Simulation summary

DFT (LDA) run on NiCoGeSi (P2_1, #4), (100) face, 4.5 Å film finished: E_vac − EF = 4.76 eV
WC run on Al4P3As (R3m), Se substituting for As, 1 in 4 (remark: doubtful) finished: cell spin magnetic moment = 0.328 Bohr magnetons, highest spin moment of any atom = 0.006 Bohr magnetons
DFT-PBE run on Hf2Te3S3, neutral Te-site vacancy (V_{Te}) (next to 1 S) in a sheet, 32-atom cell finished: density of states within about 0.4 eV of the Fermi energy = 0.177 states/eV per atom
DFT-PBEsol run on rock salt hafnium(III) nitride, (001) face, 11.2 Å film finished: specific surface energy = 1.72 J m⁻²
PBE+D3(BJ) run on Ga2SeS (P-3m1, #164), neutral native S interstitial (S_{i}), 32-atom cell finished: largest atomic shift in the host crystal = 0.859 Å
DFT-PBEsol run on zirconium oxide, slab model of the (100) surface, about 8 Å thick, with S for the outermost O finished: ⟨dNN⟩ = 2.123 Å, thickness t measured between outermost atomic centres = 8.389 Å, substituent–host NN distance in the slab = 2.419 Å
PBE+rVV10L run on C49 zirconium disilicide, (001) face, 9.1 Å film finished: E_vac − EF = 4.41 eV; vs measured: ZrSi2 (Cmcm): work function = 3.9 eV (approximate mid-value of reported values)
r²SCAN+rVV10 run on MoSSe (P3m1), sheet, 3 layers (remark: doubtful) finished: ionization energy = 4.87 eV